formula & space group & case & functional & remark & EA [eV] \\
\hline
cupromolybdite (Cu$_{3}$Mo$_{2}$O$_{9}$) & - & (001) face, O termination above O and Mo, from the bulk band edges & r²SCAN & - & 6.9 \\
BaSbO$_{2}$Cl (110) surface & Cmcm, no. 63 & Ba termination above Cl, from the bulk band edges & HSE06 & - & 0.3 \\
Li$_{3}$Sr$_{2}$NbN$_{4}$ (011) surface & Pnnm, no. 58 & Li termination above Li and N, from the bulk band edges & HSE06 & - & 0.2 \\
Rb$_{5}$GeP$_{3}$ (100) surface & Pnma, no. 62 & Rb termination above Rb, from the bulk band edges & HSE06 & The ionisation energy lies outside the usual range, so it may be wrong & 0.3 \\
Zn$_{2}$SnSiAs$_{4}$ (101) surface & I$\bar{4}$2m, no. 121 & a half layer of Sn termination above As, from the bulk band edges & HSE06 & - & 4.1 \\
BaCuSeF (100) surface & P4/nmm, no. 129 & BaCuSeF termination above BaCuSeF, from the bulk band edges & HSE06 & - & 1.2 \\
alpha-Sr$_{2}$P$_{2}$O$_{7}$ (001) surface & - & O (out of 3 O) termination above P, O, 2 O (out of 3 O) and Sr, from the bulk band edges & r²SCAN & - & 2.8 \\
BaAl$_{4}$O$_{7}$ (31$\bar{1}$) surface & C2/c, no. 15 & O (out of AlO) termination above a half layer of O, Al (out of AlO) and O, from the bulk band edges & r²SCAN & - & 2.7 \\
InAlVF$_{6}$ (11$\bar{2}$0) surface & P312, no. 149 & F termination above F, from the bulk band edges & r2SCAN+U & - & 2.2 \\
Ba$_{12}$Cl$_{5}$F$_{19}$ (10$\bar{1}$0) surface & P$\bar{6}$2m, no. 189 & F termination above BaF, from the bulk band edges & r²SCAN & - & 0.0 \\
CaMn(BO$_{3}$)$_{2}$ (10$\bar{1}$1) surface & R$\bar{3}$, no. 148 & O termination above a half layer of Ca and B, from the bulk band edges & HSE06 & - & 4.0 \\
Sr5Mo2N7 & P-1 & (111) surface, ending in Sr over Sr and N, from the bulk band edges & HSE06 & The ionisation energy lies outside the usual range, so it may be wrong & -0.1 \\
In$_{4}$Se$_{3}$ (100) surface & Pnnm, no. 58 & InSe$_{2}$ termination above InSe, from the bulk band edges & HSE06 & - & 4.9 \\
Ca$_{7}$CuPt$_{2}$O$_{12}$ (001) surface & C2, no. 5 & Ca termination above O, from the bulk band edges & r²SCAN & - & 3.0 \\
AgAsS & Pnma & (010) surface, ending in AgAsS over AgAsS, from the bulk band edges & HSE06 & - & 4.7 \\
PdAu$_{2}$F$_{8}$ (010) surface & P2$_{1}$/c, no. 14 & F termination above Au, from the bulk band edges & r²SCAN & - & 7.2 \\